Computed values

| compound | space group | functional | remark | net moment [μB per atom] |
|---|---|---|---|---|
| Li3In2GaSn3 | No. 44 | DFT-r2SCAN | - | 0.00 |
| FeRe2O8 | No. 164 | DFT-r2SCAN | the magnetic order is undecided | 0.36 |
| SrCa2WO6 | No. 146 | DFT-r2SCAN | - | 0.00 |
| Cs2NiI6 | No. 225 | r2SCAN+rVV10 | - | 0.22 |
| Cs2GeBr4 | No. 139 | DFT-r2SCAN | - | 0.00 |
| NaAgZn2F6 | No. 225 | DFT-r2SCAN | - | 0.00 |
| Sm2Mg7Bi2Sb5 | No. 164 | DFT-r2SCAN | 4f moments left out | 0.00 |
| KCu2NbS4 | No. 3 | DFT-r2SCAN | - | 0.00 |
| TaRuSn | No. 216 | DFT-r2SCAN | - | 0.00 |
| ScNbB3 | Cmcm | DFT-r2SCAN | - | 0.00 |
| α-PbO2-type SnO2 | Pbcn | r2SCAN+rVV10 | - | 0.00 |
| ZrRe2Si2 | I4/mmm | DFT-PBE | - | 0.00 |